Relaxed structures from a DFT study of N on O's site in TiO2 (I41/amd)

They can include metastable forms and reference structures, such as a clean host or a free molecule. Learned potentials proposed many of the starting structures, and made any amorphous part.

A periodic cell (NO107Ti54, charge +6, net moment 1 μB), relaxed in HSE06:
162
Lattice="-3.7775 7.5551 9.5809 -7.5551 3.7775 -9.5809 -13.2214 -1.8888 4.7904" pbc="T T T"
O -15.129 2.831 -6.402
O -11.355 2.847 -6.359
O -7.527 2.832 -6.284
Ti -13.287 2.815 -5.957
Ti -9.417 2.862 -5.926
Ti -5.558 2.868 -5.914
O -13.23 4.702 -5.601
O -9.434 4.732 -5.555
O -20.706 2.272 -4.412
O -17.008 2.83 -4.009
O -13.24 2.831 -4.021
O -9.434 2.849 -3.969
O -5.611 2.838 -3.96
O -9.451 6.62 -4.003
Ti -17.009 4.723 -3.59
Ti -13.226 4.724 -3.595
Ti -9.428 4.753 -3.555
O -15.117 4.715 -3.179
O -11.332 4.697 -3.175
O -7.544 4.735 -3.165
O -9.453 0.949 -1.609
O -5.688 0.926 -1.565
O -16.956 0.978 -1.572
O -13.21 0.954 -1.615
O -13.221 4.695 -1.635
O -9.445 4.724 -1.61
O -5.653 4.726 -1.597
O -20.775 4.783 -1.594
O -17.003 4.751 -1.62
O -9.432 8.567 -1.596
Ti -11.144 8.26 -1.254
Ti -11.364 0.93 -1.201
Ti -15.087 1.026 -1.211
Ti -7.641 0.955 -1.167
Ti -3.972 1.144 -1.202
Ti -11.336 4.61 -1.243
Ti -18.867 4.716 -1.179
Ti -15.103 4.689 -1.229
Ti -7.547 4.718 -1.194
O -18.876 2.841 -0.758
O -11.324 2.816 -0.762
O -7.554 2.836 -0.782
O -15.096 2.865 -0.778
O -3.693 2.866 -0.805
O -18.886 6.619 -0.785
O -15.021 6.6 -0.805
O -11.372 6.558 -0.828
O -7.573 6.623 -0.793
O -11.295 8.601 0.612
O -3.785 0.869 0.712
O -15.133 8.58 0.706
O -11.353 0.943 0.795
O -7.592 0.948 0.782
O -15.094 0.978 0.768
O -18.88 4.735 0.782
O -11.331 4.733 0.792
O -7.557 4.727 0.777
O -15.1 4.76 0.782
Ti -22.606 6.624 1.145
Ti -18.89 2.848 1.227
Ti -11.301 2.797 1.232
Ti -15.119 2.854 1.221
Ti -7.547 2.851 1.188
Ti -3.742 2.86 1.232
Ti -11.322 6.52 1.222
Ti -18.86 6.611 1.172
Ti -15.093 6.599 1.226
Ti -7.571 6.614 1.156
Ti -11.288 10.25 1.433
Ti -15.125 10.392 1.39
O -9.445 2.842 1.627
O -5.652 2.792 1.585
O -16.984 2.877 1.628
O -13.212 2.882 1.642
O -20.791 6.625 1.608
O -16.986 6.654 1.598
O -13.2 6.703 1.605
O -9.45 6.657 1.601
O -13.212 10.346 1.717
O -3.758 2.832 3.147
O -11.31 -0.95 3.166
O -11.329 2.816 3.195
O -7.548 2.836 3.167
O -15.095 2.865 3.182
O -18.872 6.608 3.163
O -15.094 6.624 3.155
O -11.32 6.624 3.157
O -7.56 6.61 3.154
Ti -13.051 -0.709 3.548
Ti -5.683 2.738 3.544
Ti -13.218 2.964 3.547
Ti -5.687 6.612 3.512
Ti -9.398 -0.954 3.626
Ti -9.43 2.808 3.6
Ti -1.882 2.799 3.607
Ti -16.994 2.914 3.584
Ti -20.684 6.621 3.607
Ti -16.979 6.643 3.585
Ti -9.408 6.623 3.592
Ti -13.199 6.685 3.577
O -5.665 4.712 3.946
O -9.442 0.948 4.017
O -16.984 4.739 4.008
O -9.455 4.734 4.029
O -13.211 4.765 4.016
O -20.767 8.503 4.023
O -17 8.495 4.005
O -13.226 8.521 4.029
O -13.269 0.983 4.091
O -9.423 8.494 4.055
O -5.667 2.808 5.52
O -5.674 6.613 5.489
O -16.973 2.823 5.577
O -9.437 2.843 5.585
O -13.216 2.915 5.63
O -20.734 6.616 5.56
O -16.998 6.619 5.559
O -9.347 6.608 5.596
O -13.215 6.652 5.57
Ti -5.655 4.717 5.78
Ti -9.515 4.727 5.94
Ti -17 4.74 5.972
Ti -13.246 4.854 6.006
Ti -20.765 8.492 5.996
Ti -16.998 8.495 5.987
Ti -9.48 8.494 5.965
Ti -13.234 8.551 6.005
Ti -13.211 1.204 6.068
O -15.072 0.859 6.394
O -11.362 0.892 6.394
O -18.888 4.721 6.372
O -15.115 4.76 6.407
O -11.321 4.77 6.401
O -18.879 8.517 6.414
O -15.108 8.509 6.414
O -11.309 8.499 6.412
O -3.864 4.61 6.452
O -7.409 4.655 6.53
O -22.616 8.424 6.505
O -7.458 8.575 6.494
O -17.01 4.729 7.949
O -9.484 4.73 7.999
O -13.242 4.751 7.968
O -5.401 5.598 8.111
O -5.581 7.865 8.116
Ti -7.781 4.549 8.375
Ti -15.171 4.716 8.374
Ti -11.437 4.724 8.421
O -7.287 6.605 8.543
N -5.966 6.681 8.519
O -15.11 2.843 8.805
O -18.888 6.63 8.755
O -15.11 6.611 8.808
O -11.34 6.617 8.807
O -15.205 4.724 10.369
O -11.367 4.727 10.354
Ti -18.891 6.616 10.592
Ti -15.058 6.605 10.739
Ti -11.333 6.623 10.755
O -13.239 6.595 11.183
O -9.462 6.604 11.203
O -17.085 6.683 11.247

A periodic cell (NO107Ti54, charge +5), relaxed in HSE06:
162
Lattice="-3.7775 7.5551 9.5809 -7.5551 3.7775 -9.5809 -13.2214 -1.8888 4.7904" pbc="T T T"
O -15.14 2.827 -6.399
O -11.376 2.822 -6.346
O -7.542 2.834 -6.3
Ti -13.286 2.813 -5.947
Ti -9.452 2.852 -5.897
Ti -5.591 2.866 -5.939
O -13.238 4.706 -5.585
O -9.45 4.722 -5.536
O -16.996 2.828 -4.013
O -13.238 2.825 -4.012
O -5.629 2.835 -3.97
O -9.434 6.614 -4.009
O -9.44 2.836 -3.935
Ti -17.008 4.714 -3.596
Ti -13.241 4.732 -3.595
Ti -9.423 4.742 -3.55
O -15.117 4.718 -3.182
O -11.336 4.708 -3.162
O -7.548 4.73 -3.16
O -9.448 0.939 -1.596
O -5.658 0.891 -1.556
O -16.975 0.952 -1.588
O -13.22 0.951 -1.611
O -20.777 4.736 -1.632
O -13.228 4.701 -1.626
O -9.45 4.731 -1.596
O -5.654 4.711 -1.599
O -17.004 4.76 -1.622
O -9.457 8.572 -1.621
Ti -11.205 8.278 -1.259
Ti -11.37 0.921 -1.208
Ti -7.628 0.946 -1.163
Ti -15.104 1.007 -1.206
Ti -3.929 1.07 -1.207
Ti -11.343 4.615 -1.247
Ti -18.871 4.722 -1.189
Ti -15.107 4.708 -1.214
Ti -7.546 4.716 -1.189
O -18.871 2.84 -0.761
O -11.332 2.819 -0.767
O -7.544 2.829 -0.779
O -3.666 2.821 -0.815
O -15.112 2.863 -0.79
O -18.885 6.618 -0.788
O -15.004 6.637 -0.813
O -11.398 6.574 -0.786
O -7.577 6.622 -0.797
O -11.317 8.789 0.526
O -3.807 0.888 0.745
O -15.142 8.564 0.742
O -11.339 0.935 0.79
O -7.592 0.942 0.788
O -15.117 0.97 0.762
O -18.894 4.733 0.775
O -11.335 4.723 0.815
O -7.576 4.727 0.777
O -15.105 4.767 0.765
Ti -18.885 2.845 1.218
Ti -15.124 2.847 1.2
Ti -11.312 2.765 1.23
Ti -7.553 2.844 1.193
Ti -3.758 2.824 1.22
Ti -11.336 6.476 1.227
Ti -22.635 6.606 1.152
Ti -18.875 6.61 1.18
Ti -15.098 6.625 1.221
Ti -7.584 6.621 1.153
Ti -15.134 10.387 1.369
Ti -11.352 10.401 1.41
O -9.448 2.834 1.623
O -5.663 2.805 1.596
O -16.994 2.867 1.615
O -13.221 2.869 1.621
O -20.795 6.623 1.61
O -16.992 6.642 1.604
O -13.2 6.714 1.613
O -9.473 6.679 1.594
O -13.242 10.399 1.784
O -7.569 6.604 3.141
O -11.36 -1.035 3.182
O -11.336 2.82 3.182
O -7.556 2.826 3.172
O -3.765 2.818 3.15
O -15.105 2.875 3.164
O -18.885 6.601 3.165
O -15.097 6.621 3.158
O -11.328 6.603 3.172
Ti -13.105 -0.711 3.537
Ti -13.231 2.952 3.544
Ti -5.69 6.606 3.496
Ti -9.42 -0.961 3.613
Ti -9.44 2.806 3.595
Ti -5.686 2.759 3.56
Ti -1.889 2.802 3.597
Ti -16.994 2.88 3.585
Ti -20.72 6.623 3.592
Ti -16.992 6.627 3.584
Ti -9.426 6.625 3.593
Ti -13.21 6.671 3.598
O -9.476 0.937 4.005
O -13.286 0.992 3.989
O -16.989 4.725 3.997
O -9.449 4.729 4.026
O -5.668 4.711 3.959
O -13.215 4.75 4.019
O -20.772 8.498 4.019
O -17.021 8.487 4.012
O -9.432 8.496 4.048
O -13.226 8.506 4.053
O -13.211 -1.185 5.34
O -5.678 2.82 5.539
O -5.675 6.61 5.456
O -16.991 2.807 5.556
O -13.211 2.838 5.593
O -9.44 2.832 5.573
O -20.773 6.619 5.56
O -16.991 6.604 5.559
O -13.205 6.617 5.586
O -9.364 6.609 5.583
Ti -5.661 4.742 5.82
Ti -9.465 4.716 5.94
Ti -13.216 1.068 6.022
Ti -16.998 4.719 5.958
Ti -13.22 4.783 6.003
Ti -20.788 8.493 5.995
Ti -17.016 8.485 5.987
Ti -13.229 8.52 6.022
Ti -9.466 8.499 5.966
O -15.091 0.863 6.391
O -11.352 0.886 6.387
O -3.837 4.595 6.403
O -18.896 4.721 6.353
O -15.106 4.718 6.396
O -11.306 4.731 6.417
O -18.887 8.502 6.411
O -15.109 8.488 6.42
O -11.3 8.494 6.429
O -7.474 4.649 6.471
O -22.65 8.508 6.48
O -7.468 8.567 6.478
O -17.01 4.715 7.932
O -13.233 4.736 7.966
O -9.443 4.775 8.013
O -5.478 5.456 7.991
O -5.484 7.779 8.001
Ti -7.718 4.612 8.363
Ti -15.163 4.701 8.355
Ti -11.413 4.724 8.408
O -7.209 6.612 8.664
N -5.8 6.611 8.69
O -15.108 2.829 8.79
O -18.889 6.62 8.759
O -15.118 6.601 8.801
O -11.348 6.611 8.813
O -15.207 4.714 10.352
O -11.365 4.723 10.36
Ti -18.886 6.587 10.617
Ti -15.092 6.58 10.737
Ti -11.344 6.613 10.768
O -13.258 6.596 11.198
O -9.468 6.608 11.207
O -17.061 6.729 11.197

A periodic cell (NO107Ti54, charge +6, net moment 1 μB), relaxed in HSE06:
162
Lattice="-3.7775 7.5551 9.5809 -7.5551 3.7775 -9.5809 -13.2214 -1.8888 4.7904" pbc="T T T"
O -15.033 2.895 -6.509
O -11.332 2.806 -6.419
O -7.546 2.846 -6.347
Ti -9.487 2.815 -5.956
Ti -16.715 2.838 -5.869
Ti -13.131 2.837 -5.934
Ti -5.558 2.836 -5.943
O -13.206 4.734 -5.575
O -9.534 4.696 -5.622
O -9.377 6.563 -4.055
O -13.228 2.839 -4.041
O -9.413 2.842 -4.018
O -5.7 2.855 -3.986
O -17.017 2.834 -3.949
Ti -17.019 4.748 -3.558
Ti -9.583 4.721 -3.62
Ti -13.286 4.756 -3.589
O -7.556 4.712 -3.353
O -15.117 4.719 -3.165
O -11.364 4.711 -3.184
O -11.177 8.394 -3.056
O -9.412 4.712 -1.679
O -5.708 4.756 -1.653
O -16.954 0.93 -1.55
O -13.199 0.942 -1.612
O -9.451 0.93 -1.633
O -5.715 0.941 -1.622
O -1.998 0.958 -1.567
O -20.776 4.678 -1.633
O -17.002 4.749 -1.588
O -13.214 4.723 -1.613
O -13.274 8.503 -1.613
Ti -15.047 0.968 -1.154
Ti -11.336 0.988 -1.237
Ti -7.619 0.964 -1.195
Ti -3.938 0.966 -1.16
Ti -11.338 4.642 -1.203
Ti -18.88 4.7 -1.182
Ti -15.111 4.718 -1.178
Ti -11.568 8.257 -1.206
Ti -7.56 4.739 -1.096
O -18.8 2.842 -0.785
O -15.089 2.826 -0.755
O -11.297 2.843 -0.794
O -7.561 2.825 -0.777
O -3.838 2.843 -0.792
O -15.104 6.605 -0.791
O -11.271 6.557 -0.786
O -7.622 6.65 -0.776
O -18.904 6.616 -0.748
O -11.361 0.964 0.726
O -11.375 8.602 0.684
O -15.052 0.932 0.821
O -7.629 0.911 0.783
O -3.804 0.944 0.764
O -18.977 4.723 0.801
O -15.096 4.725 0.785
O -11.317 4.725 0.787
O -7.562 4.727 0.767
O -15.094 8.496 0.754
Ti -22.647 6.584 0.98
Ti -15.004 10.374 1.131
Ti -18.748 2.844 1.186
Ti -15.051 2.832 1.214
Ti -11.293 2.814 1.235
Ti -7.557 2.796 1.208
Ti -3.798 2.84 1.189
Ti -18.839 6.621 1.171
Ti -15.078 6.6 1.161
Ti -11.307 6.563 1.245
Ti -7.567 6.655 1.22
Ti -11.289 10.372 1.428
O -16.965 2.845 1.616
O -9.439 2.825 1.622
O -5.682 2.811 1.608
O -13.206 2.869 1.633
O -17.011 6.634 1.575
O -13.203 6.635 1.597
O -9.445 6.652 1.621
O -13.206 10.391 1.627
O -20.919 6.626 1.776
O -15.093 6.601 3.148
O -15.104 2.818 3.193
O -11.32 2.815 3.177
O -7.553 2.828 3.176
O -3.783 2.861 3.151
O -18.819 6.551 3.177
O -11.328 6.614 3.166
O -7.554 6.612 3.189
Ti -1.905 2.735 3.519
Ti -13.537 -0.733 3.644
Ti -16.997 2.839 3.611
Ti -9.431 2.817 3.612
Ti -5.669 2.816 3.582
Ti -13.22 2.914 3.582
Ti -16.901 6.612 3.598
Ti -13.2 6.633 3.576
Ti -9.41 6.603 3.612
Ti -5.647 6.605 3.58
O -22.703 7.192 3.604
N -23.006 8.392 3.611
Ti -20.531 6.629 3.651
O -13.183 0.979 4.01
O -16.986 4.72 4.005
O -13.207 4.731 4.008
O -9.449 4.721 4.013
O -5.68 4.733 4.028
O -17.004 8.5 3.997
O -13.229 8.493 4.001
O -9.441 8.508 4.024
O -9.422 0.939 4.061
O -20.485 8.508 4.107
O -13.22 -1.069 5.477
O -17.007 2.831 5.563
O -13.225 2.828 5.588
O -9.461 2.841 5.584
O -5.661 2.842 5.577
O -20.742 6.616 5.618
O -16.982 6.616 5.553
O -13.233 6.613 5.558
O -9.471 6.612 5.569
O -5.578 6.608 5.612
Ti -5.752 4.734 5.945
Ti -13.198 1.01 6.031
Ti -17.02 4.719 5.961
Ti -13.237 4.745 5.985
Ti -9.49 4.72 5.963
Ti -20.708 8.51 6.048
Ti -16.995 8.485 5.973
Ti -13.232 8.48 5.974
Ti -9.516 8.488 5.958
O -15.104 0.887 6.367
O -11.339 0.933 6.415
O -18.891 4.722 6.412
O -15.12 4.719 6.373
O -11.351 4.727 6.408
O -7.562 4.743 6.38
O -22.627 8.477 6.449
O -15.112 8.539 6.379
O -11.355 8.501 6.393
O -7.579 8.494 6.381
O -18.854 8.513 6.456
O -17.005 4.715 7.948
O -13.237 4.726 7.952
O -9.47 4.697 7.964
Ti -15.139 4.729 8.315
Ti -11.393 4.72 8.371
Ti -7.672 4.714 8.389
O -3.478 6.634 8.405
O -15.087 2.8 8.731
O -15.105 6.618 8.724
O -18.888 6.599 8.841
O -11.296 6.598 8.783
O -7.565 6.608 8.784
O -15.194 4.706 10.275
O -11.445 4.742 10.392
Ti -15.238 6.62 10.604
Ti -19.015 6.599 10.741
Ti -11.075 6.595 10.698
O -9.37 6.582 11.108
O -16.898 6.664 11.391
O -13.823 6.581 11.722

A periodic cell (NO107Ti54, charge +4, net moment 1 μB), relaxed in HSE06:
162
Lattice="-3.7775 7.5551 9.5809 -7.5551 3.7775 -9.5809 -13.2214 -1.8888 4.7904" pbc="T T T"
O -15.018 2.903 -6.458
O -11.312 2.824 -6.426
O -7.543 2.822 -6.392
Ti -9.452 2.821 -5.961
Ti -13.111 2.837 -5.931
Ti -5.577 2.839 -5.942
O -13.186 4.731 -5.573
O -9.444 4.705 -5.595
O -17.015 2.827 -3.969
O -13.204 2.835 -4.034
O -9.452 2.827 -4.034
O -5.661 2.833 -3.998
O -9.44 6.591 -4.034
Ti -17.003 4.728 -3.566
Ti -9.436 4.724 -3.586
Ti -13.224 4.752 -3.581
O -15.11 4.704 -3.167
O -11.333 4.714 -3.178
O -7.558 4.712 -3.178
O -16.966 0.939 -1.564
O -13.206 0.939 -1.61
O -9.453 0.943 -1.631
O -5.713 0.946 -1.624
O -1.992 0.958 -1.572
O -20.775 4.715 -1.62
O -17.002 4.727 -1.594
O -13.216 4.739 -1.614
O -9.441 4.706 -1.631
O -5.683 4.761 -1.609
O -13.245 8.523 -1.59
Ti -15.059 0.97 -1.161
Ti -11.34 0.995 -1.221
Ti -7.621 0.972 -1.184
Ti -3.937 0.968 -1.152
Ti -18.876 4.705 -1.175
Ti -15.108 4.719 -1.195
Ti -11.329 4.671 -1.223
Ti -7.564 4.741 -1.19
Ti -11.51 8.327 -1.199
O -11.114 10.411 -0.989
O -18.881 2.836 -0.769
O -15.094 2.826 -0.76
O -11.324 2.847 -0.799
O -7.56 2.833 -0.771
O -3.827 2.841 -0.786
O -18.902 6.622 -0.754
O -15.11 6.605 -0.789
O -11.258 6.592 -0.802
O -7.644 6.648 -0.782
O -11.352 0.965 0.733
O -11.368 8.544 0.735
O -15.063 0.929 0.816
O -7.622 0.924 0.782
O -3.81 0.947 0.766
O -18.911 4.731 0.79
O -15.118 4.723 0.785
O -11.332 4.733 0.776
O -7.557 4.732 0.773
O -15.097 8.496 0.763
Ti -22.665 6.605 1.046
Ti -15.01 10.37 1.138
Ti -18.904 2.837 1.217
Ti -15.114 2.838 1.218
Ti -11.326 2.837 1.219
Ti -7.564 2.845 1.2
Ti -3.787 2.854 1.199
Ti -18.876 6.611 1.177
Ti -15.098 6.6 1.171
Ti -11.317 6.584 1.236
Ti -7.571 6.621 1.201
Ti -11.274 10.368 1.349
O -17.001 2.83 1.623
O -9.446 2.84 1.621
O -5.681 2.825 1.619
O -13.22 2.861 1.625
O -17.015 6.643 1.597
O -13.215 6.619 1.601
O -9.444 6.632 1.625
O -13.201 10.395 1.595
O -20.863 6.588 1.709
O -15.108 2.813 3.186
O -11.329 2.82 3.171
O -7.559 2.817 3.183
O -3.781 2.846 3.165
O -18.856 6.559 3.181
O -15.102 6.6 3.158
O -11.331 6.602 3.164
O -7.554 6.605 3.189
O -22.709 7.182 3.389
N -23.005 8.489 3.528
Ti -17.007 2.836 3.581
Ti -9.441 2.809 3.599
Ti -5.678 2.812 3.584
Ti -1.907 2.758 3.556
Ti -13.223 2.883 3.575
Ti -20.605 6.634 3.63
Ti -16.93 6.607 3.586
Ti -13.207 6.618 3.576
Ti -9.415 6.594 3.606
Ti -5.656 6.606 3.578
Ti -9.159 -0.951 3.683
Ti -13.527 -0.787 3.659
O -9.463 0.923 4.041
O -13.177 0.956 4.011
O -16.983 4.721 4.004
O -13.212 4.72 4.002
O -9.447 4.711 4.015
O -5.669 4.731 4.032
O -16.996 8.5 3.999
O -13.22 8.49 3.992
O -9.454 8.496 4.017
O -20.499 8.504 4.081
O -13.229 -1.001 5.54
O -17.007 2.832 5.571
O -13.225 2.825 5.576
O -9.446 2.828 5.578
O -5.674 2.835 5.577
O -20.758 6.615 5.601
O -16.997 6.613 5.556
O -13.229 6.606 5.553
O -9.461 6.602 5.569
O -5.586 6.615 5.606
Ti -13.195 0.98 6.039
Ti -17.015 4.711 5.961
Ti -13.221 4.722 5.976
Ti -9.459 4.708 5.969
Ti -5.685 4.729 5.956
Ti -20.725 8.491 6.029
Ti -16.998 8.474 5.974
Ti -13.24 8.48 5.966
Ti -9.521 8.485 5.952
O -15.111 0.91 6.389
O -11.334 0.937 6.42
O -18.894 4.726 6.411
O -15.117 4.717 6.375
O -11.34 4.718 6.409
O -7.548 4.732 6.403
O -22.629 8.483 6.44
O -18.862 8.51 6.449
O -15.115 8.51 6.386
O -11.356 8.501 6.391
O -7.574 8.483 6.38
O -3.716 4.629 6.466
O -17.003 4.716 7.949
O -13.232 4.725 7.95
O -9.463 4.705 7.969
Ti -15.133 4.716 8.317
Ti -11.382 4.723 8.375
Ti -7.649 4.715 8.379
O -15.106 6.616 8.745
O -15.094 2.813 8.77
O -18.894 6.601 8.837
O -11.306 6.606 8.796
O -7.569 6.609 8.787
O -15.172 4.708 10.276
O -11.434 4.745 10.389
Ti -15.179 6.606 10.62
Ti -19.019 6.601 10.746
Ti -11.124 6.608 10.72
O -9.396 6.587 11.123
O -16.843 6.656 11.424
O -13.622 6.598 11.571

A periodic cell (NO107Ti54, charge +3, net moment 2 μB), relaxed in HSE06:
162
Lattice="-3.7775 7.5551 9.5809 -7.5551 3.7775 -9.5809 -13.2214 -1.8888 4.7904" pbc="T T T"
O -15.019 2.905 -6.456
O -11.314 2.828 -6.425
O -7.542 2.829 -6.388
Ti -9.453 2.825 -5.959
Ti -13.112 2.844 -5.929
Ti -5.582 2.84 -5.94
O -13.185 4.731 -5.572
O -9.447 4.708 -5.594
O -17.013 2.825 -3.966
O -13.204 2.836 -4.031
O -9.448 2.831 -4.03
O -5.663 2.838 -3.995
O -9.435 6.597 -4.033
Ti -17.003 4.735 -3.564
Ti -9.438 4.725 -3.586
Ti -13.226 4.753 -3.58
O -15.107 4.706 -3.168
O -11.328 4.718 -3.178
O -7.554 4.717 -3.177
O -16.965 0.947 -1.563
O -9.449 0.949 -1.629
O -5.709 0.948 -1.621
O -13.203 0.95 -1.61
O -1.988 0.96 -1.57
O -20.774 4.714 -1.618
O -16.998 4.73 -1.591
O -13.212 4.74 -1.612
O -9.437 4.707 -1.63
O -5.68 4.762 -1.607
O -13.241 8.523 -1.588
Ti -15.064 0.968 -1.162
Ti -11.342 0.994 -1.224
Ti -7.62 0.971 -1.186
Ti -3.934 0.97 -1.15
Ti -18.875 4.704 -1.175
Ti -15.109 4.715 -1.195
Ti -11.33 4.671 -1.224
Ti -7.562 4.741 -1.189
Ti -11.506 8.328 -1.198
O -11.112 10.413 -0.989
O -18.877 2.841 -0.768
O -15.091 2.833 -0.759
O -7.556 2.836 -0.77
O -3.822 2.842 -0.785
O -11.321 2.851 -0.798
O -18.902 6.627 -0.755
O -15.108 6.61 -0.788
O -11.254 6.594 -0.803
O -7.641 6.648 -0.781
O -11.351 0.969 0.734
O -11.367 8.545 0.735
O -15.064 0.935 0.818
O -7.623 0.926 0.785
O -3.809 0.947 0.768
O -18.911 4.737 0.792
O -15.118 4.728 0.787
O -11.331 4.736 0.777
O -7.559 4.732 0.775
O -15.097 8.499 0.765
Ti -22.663 6.606 1.043
Ti -15.01 10.375 1.14
Ti -18.905 2.837 1.218
Ti -15.115 2.837 1.219
Ti -11.325 2.838 1.22
Ti -7.562 2.85 1.201
Ti -3.783 2.861 1.2
Ti -18.875 6.613 1.177
Ti -15.095 6.602 1.171
Ti -11.314 6.586 1.239
Ti -7.566 6.627 1.203
Ti -11.273 10.371 1.352
O -16.998 2.835 1.624
O -9.446 2.842 1.622
O -5.682 2.828 1.619
O -13.218 2.865 1.625
O -17.014 6.647 1.597
O -13.215 6.622 1.601
O -9.445 6.634 1.626
O -13.201 10.396 1.596
O -20.861 6.593 1.71
O -15.107 2.813 3.187
O -11.33 2.823 3.172
O -7.56 2.818 3.185
O -3.782 2.845 3.166
O -18.854 6.56 3.182
O -15.103 6.604 3.159
O -11.332 6.607 3.166
O -7.553 6.61 3.191
O -22.706 7.183 3.395
N -23.003 8.49 3.529
Ti -17.003 2.841 3.583
Ti -9.434 2.814 3.602
Ti -5.671 2.817 3.585
Ti -1.903 2.761 3.557
Ti -13.217 2.889 3.577
Ti -20.602 6.637 3.633
Ti -16.928 6.615 3.589
Ti -13.205 6.623 3.58
Ti -9.413 6.597 3.607
Ti -5.655 6.607 3.578
Ti -9.159 -0.948 3.686
Ti -13.524 -0.785 3.661
O -9.463 0.922 4.041
O -13.174 0.956 4.01
O -16.979 4.721 4.004
O -13.212 4.721 4.001
O -9.445 4.712 4.014
O -5.663 4.732 4.03
O -16.994 8.501 3.999
O -13.22 8.492 3.993
O -9.448 8.5 4.017
O -20.499 8.505 4.081
O -13.226 -1.002 5.541
O -17.008 2.832 5.572
O -13.22 2.825 5.577
O -9.443 2.829 5.58
O -5.672 2.838 5.58
O -20.758 6.615 5.602
O -16.997 6.613 5.558
O -13.223 6.608 5.555
O -9.462 6.606 5.571
O -5.588 6.62 5.606
Ti -13.193 0.986 6.04
Ti -17.011 4.72 5.963
Ti -13.217 4.728 5.977
Ti -9.455 4.712 5.97
Ti -5.683 4.727 5.955
Ti -20.724 8.498 6.033
Ti -16.996 8.482 5.977
Ti -13.236 8.484 5.967
Ti -9.514 8.485 5.953
O -15.111 0.915 6.388
O -11.332 0.939 6.421
O -18.895 4.725 6.41
O -15.116 4.716 6.372
O -11.337 4.717 6.409
O -7.544 4.735 6.403
O -22.63 8.482 6.44
O -18.861 8.507 6.448
O -15.112 8.506 6.385
O -11.351 8.501 6.393
O -7.569 8.485 6.381
O -3.71 4.635 6.467
O -17.002 4.723 7.949
O -13.23 4.731 7.951
O -9.459 4.71 7.972
Ti -15.131 4.716 8.314
Ti -11.379 4.721 8.372
Ti -7.645 4.713 8.38
O -15.106 6.622 8.743
O -15.098 2.817 8.766
O -18.885 6.607 8.836
O -11.307 6.611 8.797
O -7.565 6.613 8.788
O -15.167 4.713 10.274
O -11.434 4.749 10.39
Ti -15.177 6.608 10.616
Ti -19.012 6.6 10.746
Ti -11.125 6.611 10.72
O -9.397 6.591 11.123
O -16.841 6.657 11.423
O -13.623 6.6 11.572
